Calculated properties

PBE gives a (001)-oriented ordered NaCl0.6Br0.4 surface (C2/m) (t_film = 12.8 Å) an EA of 2.12 eV.

PBE gives a neutral native Ge interstitial (Ge_i) in C3 Ge1 Si4 (P-43m) (32-atom simulation cell, with respect to the elemental phases) (remark: doubtful: it includes the strain energy of another functional's geometry) an E_f of 3.83 eV.

r2SCAN gives a (111)-oriented δ′-LiAl3 surface (t_film = 16.3 Å) (remark: doubtful) a density of states within about 0.2 eV of the Fermi energy of 0.381 states/eV per atom.

LDA predicts that Al1 Ga1 In1 P1 Sb2 (C2221) (remark: doubtful: the gap is so narrow that the bands may be crossed or inverted) has a theoretical energy band gap of 0.11 eV.

r2SCAN gives a (010)-oriented ordered In0.75Ga0.25P surface (Cm) (t_film = 4.1 Å) a mean NN distance of 2.390 Å, a distance between the top and bottom atomic planes of the slab of 3.050 Å and a shortest interatomic distance d_min of 2.289 Å.

SevenNet-0 (machine-learned potential) predicts that Al3 Ni1 Pt1 (P3m1) has a heat of formation of -0.81 eV atom⁻¹.

PBE gives a (11-20)-oriented Al1 Bi1 Ga1 Sb1 surface (R3m) (t_film = 6.7 Å) a mean NN distance of 2.719 Å, a distance between the top and bottom atomic planes of the slab of 5.127 Å and a shortest interatomic distance d_min of 2.690 Å.

HSE06 gives a substitutional Si impurity at the Al site (SiAl) (site 3 of 3) in ordered Ga0.5Al0.5N (P3m1) (with 16.7% silicon) (remark: doubtful) a theoretical widest gap in the density of states around E_F of 2.094 eV, a total spin moment per cell of 0.487 μ_B and a maximum local spin moment of 0.114 μ_B.

PBEsol predicts that a (010)-oriented In1 Pt1 Sn1 surface (Pmmn) (t_film = 6.8 Å) has an electron work function of 4.47 eV.

rVV10 predicts that a sheet of SnBiSbTe4 (C2/m) (2 layers) has an ionization potential of 5.00 eV.

PBE gives a neutral vacant La site (VLa) in Ag1 Ge1 La3 S7 (P63) (24-atom simulation cell, with respect to the elemental phases) an E_f of 8.11 eV.

HSE06@PBE predicts that a (100)-oriented ordered Sn0.5Si0.5O2 surface (P-421m) (t_film = 8.9 Å) has an ionization potential of 8.79 eV.